{"formula": "graphite (C)", "sg": "No. 194", "case": "neutral interstitial C, 36-atom cell, from the pure elements", "xc": "PET-OMat-S (machine-learned potential)", "remark": "doubtful: it includes the strain energy of another functional's geometry", "formation energy [eV]": 6.43}
{"formula": "Ga2AlPAs2", "sg": "No. 44", "case": "neutral vacancy on the P sublattice, 30-atom cell, from the pure elements", "xc": "r2SCAN meta-GGA", "remark": "doubtful: it includes the strain energy of another functional's geometry", "formation energy [eV]": 4.34}
{"formula": "GeSiN2O", "sg": "No. 8", "case": "neutral vacancy on the O sublattice (next to 2 Ge), 30-atom cell, from the pure elements", "xc": "MACE-MPA-0 (machine-learned potential)", "formation energy [eV]": 3.69}
{"formula": "RuPt2", "sg": "Immm", "case": "neutral Ru vacancy, 27-atom cell, Pt-rich", "xc": "DFT (PBE)", "formation energy [eV]": 0.71}